Calculated properties

Within r2SCAN+rVV10, the O₃/InP(110) adsorption system with a bare substrate (not dissociated, surface concentration 0.68E14 cm-2) (remark: at best metastable, as a reacted form is lower in r2SCAN+rVV10) is found to have a shortest adsorbate–surface O–In distance of 2.20 Å and a largest O-O bond length change, adsorbed minus free molecule of 0.101 Å.